When Nb2Co2In [P4/mbm, tetragonal] is calculated with r2SCAN meta-GGA, the average volume per atom is 15.2 Å^3/atom. When ordered Cd0.5Hg0.5CN2 [R-3m, rhombohedral] (superlattice period 1 + 1) is calculated with DFT (PBEsol), the average volume per atom is 13.4 Å^3/atom. We ran DFT (PBEsol) on Nb2PB [P63/mmc, hexagonal] and found that its average volume per atom is 13.8 Å^3/atom. We ran SG4 on ordered Ba0.5Ca0.5Mg2Sb2 [Cmmm, orthorhombic] (superlattice period 1 + 1) and found that its average volume per atom is 28.4 Å^3/atom.